Simulation summary

Within MACE-MPA-0 (machine-learned potential), Co₂NiIr₂Al₅ (Cm, No. 8) is found to have a Hill shear modulus of 91.43 GPa, an aggregate Young's modulus Y (VRH) of 238.5 GPa, an ω_max(Γ) of the simulation cell of 346.2 cm⁻¹, a ΔH_mix relative to Co₂Ni₃Al₅ (C2/m) and Co₂Ir₃Al₅ (C2/m) of 4.647 meV atom⁻¹, a ν (Hill average) of 0.304 and a longitudinal sound speed in the polycrystalline material of 5.973 km s⁻¹. tetragonal zircon BiVO4 (I41/amd) was studied in DFT (PBEsol), where its Hill shear modulus equals 37.15 GPa, its aggregate Young's modulus Y (VRH) equals 101.2 GPa, its elastic constant C11 equals 202.0 GPa, its elastic constant C12 equals 44.92 GPa, its elastic constant C13 equals 89.20 GPa and its elastic constant C33 equals 284.5 GPa. Li₂SrPH (Cmcm, No. 63) was studied in WC, where its Hill shear modulus equals 33.49 GPa, its aggregate Young's modulus Y (VRH) equals 79.73 GPa, its ν (Hill average) equals 0.190, its longitudinal sound speed in the polycrystalline material equals 5.619 km s⁻¹, its vt (polycrystal) equals 3.475 km s⁻¹ and its Debye temperature ΘD from the average sound velocity equals 453.0 K. Within MACE-MPA-0 (machine-learned potential), Ti2V2CN3 (R-3m) is found to have a Hill shear modulus of 150.4 GPa, an aggregate Young's modulus Y (VRH) of 380.2 GPa, an elastic constant C11 of 462.1 GPa, an elastic constant C12 of 177.8 GPa, an elastic constant C13 of 180.1 GPa and an elastic constant C33 of 415.2 GPa. TaZn₃ (P6₃/mmc, No. 194) was studied in PET-MAD-S 1.6 (machine-learned potential), where its Hill shear modulus equals 49.18 GPa, its aggregate Young's modulus Y (VRH) equals 131.4 GPa, its elastic constant C11 equals 208.6 GPa, its elastic constant C12 equals 109.6 GPa, its elastic constant C13 equals 88.26 GPa and its elastic constant C33 equals 212.4 GPa. Within PET-MAD-S 1.6 (machine-learned potential), Pb₄Si₄Ge₅C₃ (Imm2, No. 44) is found to have a Hill shear modulus of 26.14 GPa, an aggregate Young's modulus Y (VRH) of 69.20 GPa, an ω_max(Γ) of the simulation cell of 827.6 cm⁻¹, a ν (Hill average) of 0.324, a longitudinal sound speed in the polycrystalline material of 3.924 km s⁻¹ and a vt (polycrystal) of 2.005 km s⁻¹. Within SevenNet-l3i5 (machine-learned potential), ordered Na₀.₈₇₅Li₀.₁₂₅O (C2/m, No. 12) is found to have a Hill shear modulus of 20.39 GPa, an aggregate Young's modulus Y (VRH) of 53.22 GPa, an ω_max(Γ) of the simulation cell of 792.8 cm⁻¹, a ν (Hill average) of 0.305, a longitudinal sound speed in the polycrystalline material of 5.403 km s⁻¹ and a vt (polycrystal) of 2.861 km s⁻¹. IrRh₂Co₄ (C2/m, No. 12) was studied in MACE-MPA-0 (machine-learned potential), where its Hill shear modulus equals 115.9 GPa, its aggregate Young's modulus Y (VRH) equals 298.3 GPa, its ν (Hill average) equals 0.287, its longitudinal sound speed in the polycrystalline material equals 5.715 km s⁻¹, its vt (polycrystal) equals 3.122 km s⁻¹ and its Debye temperature ΘD from the average sound velocity equals 444.9 K.